Calculated properties

Calculations on an O atom (bonded to 1 In and 2 Ga at 1.82 to 2.25 Å) in amorphous 2:3:1 indium-gallium-zinc oxide (defect-free, quenched sample 2) with LAK on r²SCAN geometries (remark: such values missed their lab check; a learned potential made the glass) yield a quadrupole coupling C_Q of ¹⁷O of 5.84 MHz.

Calculations on gaseous WH4⁻ (quartet, anion of: tungsten tetrahydride) with ωB97X-D3(BJ) yield a zero-point energy of 0.560 eV, a lowest harmonic wavenumber of 312 cm-1 and a highest harmonic wavenumber of 1768 cm-1.

With DFT (r2SCAN), we obtain for an O atom (bonded to 2 In and 1 Zn; 3.89 Å from the defect) at an O vacancy holding one H (charge +1; as H on metal; the missing O was bonded to 1 In and 3 Zn; nearest metals Zn at 1.9 Å, In at 2.1 Å, Zn at 2.3 Å, Zn at 2.8 Å and Zn at 3.2 Å) in a-InZnO (In:Zn = 1:3) (remark: not checked against measurements; a learned potential made the glass; without the cell's charged background, about 0.2 eV higher per unit of positive charge; with the core hole its sign may differ) an initial-state O 1s binding-energy shift (relative to its element's mean in the defect-free film) of -0.21 eV and an initial-state O 1s binding-energy shift (relative to the same atom without the defect) of 0.04 eV.

With DLPNO-CCSD(T)/CBS//B3LYP-D4 plus ωB97M-V/SMD solvation, we obtain for the wet-etch step in which HF and H3O⁺ in water jointly break the Si-O bond of the SiO2 cluster model Si(OH)3-OSi(OH)3 (3 further explicit waters, etchant at 1 mol/L, its parts already together, an alternative to the lowest path found, associative path) (remark: this method missed its lab check) a Gibbs energy barrier at 25 °C (largest rise from the reactants or any minimum reached first) of 66.4 kJ/mol.

Calculations on a C atom (in CH3; bonded to 3 H, and to 2 Ru of the surface) of reacted SiMe3Cl (split into C2H6Si (on Ru), CH3 (on Ru) and Cl (on Al and Ru)) on clean RuAl(110) (coverage 1.00 per nm²) with r²SCAN ΔSCF on r²SCAN+rVV10 geometries (remark: its lab check passed, but had no case like this; other products may be lower) yield a core-level C 1s binding energy (from the Fermi level, calibrated to one measured line) of 283.82 eV.

With LDA on r²SCAN+rVV10 geometries, we obtain for an unsupported 6-cation-layer HfO2 (101) slab cleaved from the tetragonal P42/nmc phase (indexed on a 3.6 × 3.6 × 5.2 Å cell, bare, doped with 2 N for O and 1 O vacancy per 45 Å² cell, dopants in the second cation layer) (remark: not checked against measurements; the doped film is only metastable) a solution energy (taking up NH3 and giving off H2O) of 2.366 eV per N and a change on doping in the vacuum-level step (face near the dopants minus far face) of -0.92 eV.

Calculations on interstitial Ru in 2H-WSe2 with hybrid DFT (HSE06) (remark: a lower state may be missing; less sure for a partly filled d or f shell; this method missed its lab check) yield a transition level above valence band (+1/0) of 0.63 eV, a transition level below conduction band (+1/0) of 0.89 eV, a transition level above valence band (0/-1) of 1.09 eV and a transition level below conduction band (0/-1) of 0.43 eV.

Calculations on the elementary step CF3C(O)CC(CF3)O* + * → CF2C(O)CC(CF3)O* + F* on θ-CuAl2(001) with Al termination with harmonic transition-state theory on RPBE//rev-vdW-DF2 yield a log10 of the forward rate constant in s⁻¹ (200 °C) of 11.1, a log10 of the forward rate constant in s⁻¹ (300 °C) of 11.3, a log10 of the forward rate constant in s⁻¹ (400 °C) of 11.4 and a log10 of the backward rate constant in s⁻¹ (300 °C, per site at unit coverages) of -2.4.

With RPBE//rev-vdW-DF2, we obtain for MoO2Cl2(a) → MoOCl2(a) + O(a) on Si-terminated t-MoSi2(112) predosed to a coverage of 8.1 Cl atoms/nm² (1.24 nm² cell) (remark: the surface itself rearranges; the layer rearranges into a higher form than its reference, and a lower one may exist; it may split as it lands; the layer has a lower arrangement that the search missed; may include a further rebuilding of the surface; the reactant is unbound in this method, so this means little) an activation barrier from the adsorbed reactant of 0.40 eV.

With transition-state theory on r²SCAN+rVV10, we obtain for the reaction N-H* + Hf(NMe2)4 → N-Hf(NMe2)3* + HNMe2 (Hf(NMe2)4 = tetrakis(dimethylamido)hafnium) on NH-terminated TiN(111) (a full NH monolayer on the sites of the next N layer) (0.93 nm² cell, gas at 10 Pa) (remark: this method missed its lab check on sticking probabilities; crowded by its periodic images) a Arrhenius activation energy of the reaction from the adsorbed state (250 °C) of 0.62 eV, a log10 of the prefactor of the reaction from the adsorbed state in s⁻¹ (250 °C) of 10.7, a log10 of the rate constant of the reaction from the adsorbed state in s⁻¹ (250 °C) of 4.7 and a log10 of the reaction probability per collision (250 °C) of -7.5.

With r²SCAN-D4//ωB97X-D3(BJ), we obtain for the dissociative attachment of a free electron to ZrI2 (gas phase, products ZrI⁻ and I) (remark: not checked against measurements) a thermochemical threshold energy at 0 K of 2.81 eV.

With HSE06+rVV10 on r²SCAN+rVV10 geometries, we obtain for free-standing monolayer GaS with one S vacancy in the upper face (in a periodic sheet of 63 atoms) a highest filled level relative to the vacuum (upper face) of -6.36 eV and a lowest empty level relative to the vacuum (upper face) of -3.89 eV.

With DLPNO-CCSD(T)/CBS//B3LYP-D4 plus ωB97M-V/SMD solvation with no outer waters, we obtain for the aqueous half-reaction [Ge(OH)4] + 2 H⁺ + 2 e⁻ ⇌ [Ge(OH)2(H2O)] + H2O (remark: the same calculation in ωB97M-V/SMD missed its lab check; the method's mean absolute error on like measurements is 0.29 V) a standard reduction potential vs SHE of -0.27 V.

Calculations on the reaction HfCp2Cl2 → Hf(C5H5)2Cl* + Cl* (HfCp2Cl2 = dichlorobis(cyclopentadienyl)hafnium) on bare W(110) surface (1.13 nm² cell) with RPBE//r²SCAN+rVV10 (remark: not checked against measurements) yield a reaction energy (from the separated reactants to the adsorbed products, with the surface annealed) of 0.10 eV.

With transition-state theory on ωB97M-V//r²SCAN+rVV10, we obtain for the reaction Mo(CO)6 → Mo(CO)5* + CO at a full inhibitor layer of acetic acid (bound by AcOH + OH* → C2H3O2* + H2O; 5.4 per nm²) on amorphous Al2O3 with 7.2 OH/nm² (1.11 nm² cell, gas at 10 Pa) (remark: not checked against measurements; a surface atom is drawn up, over an unknown barrier; an unconfirmed saddle; one patch of a glass that a learned potential made; the reference layer relaxed to a lower form; the slab has a lower form; with estimated vibrations) a log10 of the net rate per site in s⁻¹, ignoring competing reactions (150 °C) of -23.8, a log10 of the net rate per site in s⁻¹, ignoring competing reactions (250 °C) of -19.2 and a log10 of the net rate per site in s⁻¹, ignoring competing reactions (350 °C) of -16.0.

Calculations on Sb on Sn's site beside a vacancy of S in free-standing monolayer 1T-SnS2 with r²SCAN+rVV10+SOC (remark: such values missed their lab check) yield a transition level above valence band (+2/+1) of -0.35 eV, a transition level below conduction band (+2/+1) of 2.31 eV, a transition level relative to the vacuum level (+2/+1) of -7.47 eV, a transition level above valence band (+1/0) of 1.45 eV, a transition level below conduction band (+1/0) of 0.51 eV and a transition level relative to the vacuum level (+1/0) of -5.66 eV.

With r²SCAN+rVV10, we obtain for a shorted capacitor of polar (Pca21) Hf0.5Zr0.5O2 (001) between Ti-ended TiN(111) electrodes (8 cation planes thick, ordered alloy, at -2% biaxial strain, rock-salt TiN strained to fit the film, abrupt single-domain model, polarization counted from cubic fluorite) (remark: not checked against measurements) an out-of-plane zero-field polarization of the structure in the film's middle (counted from cubic fluorite) of 56.3 μC/cm², an electric displacement field in the film's middle of 55.2 μC/cm², an out-of-plane strain in the film's middle (relative to the bulk at the same in-plane lattice) of 0.0 % and a mean out-of-plane polar cation-anion offset in the bulk of 0.30 Å.

Calculations on the ZrCl2(OSiH3) + Cl⁺ + 2e⁻ channel in the electron ionization of gas-phase ZrCl3(OSiH3) with ωB97M-V//ωB97X-D3(BJ) (remark: not checked against measurements) yield a thermochemical threshold energy at 0 K of 17.95 eV.

With r²SCAN-D4//PBE0-D3(BJ), we obtain for the gas-phase reaction WO(NMe2)4 → W(O)H(NMe2)3 + MeN=CH2 (remark: not checked against measurements) an activation enthalpy at 298 K (one step) of 159.9 kJ/mol.

With ωB97M-V without VV10//ωB97X-D3(BJ), we obtain for gaseous GeH2(iBu) (name: dihydrido(isobutyl)germanium) a dipole moment of 1.01 D.

Calculations on the reaction Si-O + H2O → Si-OH + H-O of one molecule with one Si-O bond in amorphous SiO2 network averaging 1/6 OH group per Si atom (model stoichiometry Si36O75H6) (at one 1.62 Å bond picked as typical, with the attacked Si bonded to 4 O, and the leaving O to 2 Si at an angle of 131° to the bond, at the transition state) with r²SCAN+rVV10 (remark: the glass is a bond-switching model) yield an imaginary wavenumber with the rest of the glass held still of 507 cm-1, a distance from the attacked Si to the leaving O of 1.87 Å, a distance from the attacked Si to the molecule's O of 1.74 Å, a distance from the molecule's O to the transferred H of 1.37 Å and a distance from the leaving O to the transferred H of 1.09 Å.

With HSE06//r²SCAN+rVV10, we obtain for the removal of one surface atom as GeBr2(g) on germanium (100) surface, initially bare with p(2×2) buckled dimers, with 9.4 × 10¹⁴ Br atoms/cm² adsorbed (1.28 nm² cell) (remark: not checked against measurements; a rebuilt layer, which a real surface needn't reach; an upper bound) a removal energy (at the easiest site found, with any ligands taken from the surface) of 0.39 eV.

Calculations on the reaction Co(Me-amd)* → Co(CH3NC(CH2)NCH3)* + H* on Si-terminated CoSi2(111) (Me-amd: N,N'-dimethylacetamidinate) with rev-vdW-DF2 yield a C-H distance in the transition state (breaking bond) of 1.48 Å, a magnitude of the transition state's imaginary frequency (rigid slab) of 1138 cm-1, a net Bader charge on the adsorbate in the transition state of -1.32 e and a zero-point correction to the forward barrier of -0.20 eV.

Calculations on Cl adlayer on the Al-terminated Al3Ti(110) surface (1.4 nm² cell) with RPBE//rev-vdW-DF2 (remark: not checked against measurements; the surface itself rearranges; may be far too high, as forms that rebuild the surface were set aside) yield a mean formation energy per adsorbate (10.0 per nm², against Cl2(g)) of -1.75 eV, a mean formation energy per adsorbate (11.4 per nm², against Cl2(g)) of -1.59 eV and a mean formation energy per adsorbate (12.9 per nm², against Cl2(g)) of -1.46 eV.

With optB88-vdW//rev-vdW-DF2, we obtain for decomposition of adsorbed CCHCHCHCC to adsorbed CCHCHCHC and adsorbed atomic carbon on the Ru(0001) surface (remark: not checked against measurements) a reaction energy (each species adsorbed separately) of -0.72 eV.

With PBE0-D3(BJ), we obtain for gaseous cyclo[C(CH3)(SiI3)CHCHCHCH] a longest Si-I distance of 2.45 Å.

With one-shot HSE06 on r²SCAN+rVV10 orbitals and geometries, we obtain for a free-standing rutile (P42/mnm) GeO2(101) slab with 6 cation layers (2×1 cell, with 1 NH3 taken up on each face per 46 Å² cell) (remark: not checked against measurements; sensitive to the arrangement of H) a change in ionisation energy from the bare film (from the bulk band edge, mean of both faces) of -1.68 eV.

Calculations on the reaction PH2(tBu) → PH(tBu)* + H* (opening one of the surface's Si-Si bonds; PH2(tBu) = (tert-butyl)phosphine) on Si(110), with one H on each top Si atom (1.25 nm² cell) with rev-vdW-DF2//r²SCAN+rVV10 (remark: r2SCAN+rVV10 missed its lab check on barriers) yield an activation barrier (from the adsorbed state) of 1.53 eV and a transition-state energy (relative to the separated reactants) of 1.22 eV.

With ωB97X-D3(BJ), we obtain for the gas-phase protolysis MoCl5 + (CH3)3CNH2 → Mo((CH3)3CNH)Cl4 + HCl a Mo-Cl distance (reacting bond in the first reactant) of 2.28 Å, a Mo-Cl Mayer bond order (reacting bond in the first reactant) of 1.13, a Hirshfeld charge on the Mo in the first reactant of 0.65 e, a H-N distance (reacting bond in the second reactant) of 1.02 Å and a H-N Mayer bond order (reacting bond in the second reactant) of 0.99.

Calculations on the gas-phase abstraction pathway from MoOCl4 + CH3 to MoOCl3 + CH3Cl with ωB97M-V//ωB97X-D3(BJ) (remark: this method missed its lab check on activation energies) yield an activation enthalpy at 298 K (from separated reactants, doublet path) of -3.4 kJ/mol.

Calculations on SiMe3(NMe2) adsorbed on amorphous SiO2 with 4.1 Si-CH3 per nm² (coverage 0.69 per nm², intact) with RPBE-D3//r²SCAN+rVV10 (remark: not checked against measurements; one small patch, and a learned potential made the glass) yield an adsorption energy (negative if bound) of -0.65 eV.

Calculations on a pair of neutral Ga and Br atoms in vacuum (lowest electronic state found) with scalar-relativistic r²SCAN yield a highest occupied orbital energy (1.2 Å apart) of -4.19 eV, a highest occupied orbital energy (1.3 Å apart) of -4.42 eV, a highest occupied orbital energy (1.4 Å apart) of -4.64 eV, a highest occupied orbital energy (1.5 Å apart) of -4.86 eV, a highest occupied orbital energy (1.6 Å apart) of -5.08 eV and a highest occupied orbital energy (1.8 Å apart) of -5.56 eV.